First-principles data

W3Se2Te4 (space group P-6m2) (-1.6% uniaxial strain along [0001]) was studied in r2SCAN+rVV10, where its total energy per atom referenced to zero strain equals 0.886 meV/atom and its uniaxial stress σ (positive in tension) equals -0.748 GPa.